DFT (r2SCAN) predicts that BaCd2Ge2 (I4/mmm) has an average imaginary part of the interband relative permittivity (800–2500 nm) of 21.